Calculated properties

Within r2SCAN, the Zn$_{In}$–Si$_{In}$ center in c-In$_2$O$_3$ (charge 0, on the In site with 6 O at 2.13 to 2.23 Å, atom: Zn with 5 O at 2.02 to 2.19 Å, part of the defect) is found to have a ground-state Bader charge of Zn of 1.34 e.
A Zn atom (in C2H5Zn; bonded to C, and to N of the surface) of the adsorbed product of the step ZnEt2 → ZnEt* + Et* on bare AlN(10-10) (coverage 1.08 per nm²) was studied in r²SCAN on r²SCAN+rVV10 geometries (remark: the product may have lower forms), where its ground-state Bader charge of Zn equals 0.86 e, its Bader charge on Zn in the core-hole state, including the charge of the hole equals 1.38 e and its change in adsorbate Bader electron population from the ground state to the core-hole state (overestimates electron transfer) equals 0.26.
A surface Zn atom (bonded to 4 O, and to O of the adsorbate; 1.3 Å below the adsorbate-free surface's top heavy atom) beside reacted hexafluoroacetylacetone (enol) (split into C5HF6O2 (on Zn) and H (on O)) on hydroxylated wurtzite ZnO(10-10), with 3.0 terminal OH, 3.0 bridging OH and 3.0 H2O per nm² (coverage 0.75 per nm²) was studied in r²SCAN on r²SCAN+rVV10 geometries (remark: other products may be lower), where its ground-state Bader charge of Zn equals 1.39 e and its Bader charge on Zn in the core-hole state, including the charge of the hole equals 1.99 e.
Zinc interstitial migration in Ta$_2$C [P$\bar{3}$m1, trigonal] was studied in r2SCAN, where its QTAIM (Bader) net atomic charge of Zn at the saddle point equals -0.99 e, its magnetic moment of Zn at the transition state equals 0 Bohr magnetons, its saddle-point relaxation volume equals 20.7 Å³ and its minimum Zn-Ta distance at the transition state equals 2.11 Å.